{"formula": "bare amorphous Al2O3", "case": "C atom (in C2H5; bonded to 3 H and C) of reacted ZnEt2 (split into C2H5Zn (on O) and C2H5 (on Al)), coverage 0.90 per nm²", "xc": "HSE06 ΔSCF on r2SCAN+rVV10 geometries", "remark": "not checked against measurements; one small patch, and a learned potential made the glass; other products may be lower", "core-level C 1s binding-energy shift relative to C bonded to 3 H and C in gaseous ZnEt2 [eV]": -0.25}
{"formula": "Zr(NEtMe)4 adsorbed on hydroxylated β-Ga2O3(010), with 5.8 terminal OH and 5.8 bridging OH per nm²", "case": "coverage 0.49 per nm², reacted: ZrC12H34N4 (with H2 from the surface, on O)", "xc": "HSE06-D3//r2SCAN+rVV10", "remark": "not checked against measurements; other products may be lower", "reactive adsorption energy E_ads vs. gas-phase adsorbate (more negative = stronger binding) [eV]": -2.65}
{"formula": "HCOOH adsorbed on Ru(10-15) precovered with 2.4 Me-amd per nm²", "case": "1.69 nm² cell, Me-amd: N,N'-dimethylacetamidinate", "xc": "rev-vdW-DF2", "remark": "this method missed its lab check on clean surfaces", "adsorption energy E_ads (negative = bound) [eV]": -0.79}
{"formula": "OH-terminated amorphous InGaZnO4 (6.9 OH nm⁻²)", "case": "band of the O-H stretch of hydrogen-bonded OH bonded to Ga and In (one mode per cell) at the reacting site after the step O-SiH3* + H2O → O-SiH2(OH)* + H2 (earlier: SiH3(NiPr2) binds at O-H and loses NiPr2 as HNiPr2), 1.2 nm² supercell", "xc": "r2SCAN+rVV10", "remark": "such values missed their lab check in r2SCAN+rVV10; one small patch, and a learned potential made the glass; the product may have lower forms; rough for a hydrogen-bonded group", "0→1 transition wavenumber (Morse oscillator estimate) [cm^-1]": 2928}
{"formula": "pre-reaction complex of the gas-phase ligand exchange WOF4 + SiH(CH3)3 → WH(O)F3 + SiF(CH3)3", "case": "spin multiplicity 1", "xc": "r2SCAN-D4//ωB97X-D3(BJ)", "remark": "not checked against measurements", "enthalpy relative to the separated reactants at 298 K [kJ mol⁻¹]": -39.2}
{"formula": "bcc Mo Σ3 (112)[1-10] symmetric tilt grain boundary containing Ca solute", "case": "one impurity atom per 0.73 nm²", "xc": "r²SCAN", "remark": "this method missed its lab check", "segregation energy at the preferred site with respect to the substitutional position in bulk Mo (negative = exothermic) [eV]": -0.20}
{"formula": "aqueous Hf-O scission with H3PO4 as the etching species (Hf(OH)3-OHf(OH)3 cluster for HfO2)", "case": "2 additional explicit waters, etchant concentration 1 mol L⁻¹, via initial coordination of the entering ligand to the metal, not the lowest route located", "xc": "PBE0-D3(BJ)/SMD//B3LYP-D4", "remark": "this method missed its lab check; the metal has fewer neighbors than in many solids, so may react far more easily than its film; the metal may hold too few waters; ωB97M-V's barriers on metals are below measured ones; forms with a further bridge, which can be much lower, were left out", "ΔG‡ at 25 °C (maximum rise in G from the reactants or any prior minimum) [kJ mol⁻¹]": 44.2}
{"formula": "O vacancy near the SiO2/polar-Al0.25Ga0.75N interfaces", "case": "5.6 Å into the amorphous SiO2 from interface 1, the metal face, (0001), of Al0.25Ga0.75N against SiO2, at a site bonded to 2 Si, Fermi level at the VBM of Al0.25Ga0.75N, against O2 molecules", "xc": "r²SCAN", "remark": "one site in one model; not checked against measurements", "E^f (q = 0) [eV]": 6.44}